Computed values

* H loss from HCN* to give CN* and H* on the Si-terminated (210) facet of TiSi (axis convention b < c < a): rev-vdW-DF2 transition-state C–H bond length for the bond being broken 1.67 Å, ν‡ (magnitude of the imaginary frequency, fixed slab) 877 cm-1, net Bader charge of the adsorbate at the transition state -1.62 e, zero-point energy contribution to the forward activation barrier -0.16 eV